Simulation summary

| formula | symmetry | case | method | electronic DOS in a window of about ±0.2 eV centered on the Fermi energy [states/eV per atom] |
|---|---|---|---|---|
| YTaTe$_4$ | P$\bar{6}$m2 | at p = 1.5 GPa | DFT (PBEsol) | 0.936 |